Simulation summary

When a sheet of Pb2Bi2S5 (two layers, parallel, S over a deeper S) is calculated with TASK, the computed Eg (direct) is 1.726 eV.
When a sheet of VSe2H (two layers, parallel, Se over V) is calculated with r²SCAN+D3(BJ), the computed Eg (direct) is 1.907 eV.
When a 2D form of GaTeSiAs is calculated with GLLB-SC, the computed Eg (direct) is 2.026 eV.
When a 2D form of LaFI₂ (bilayer, 180° twist, I on top of F) is calculated with HSE12, the computed Eg (direct) is 4.124 eV.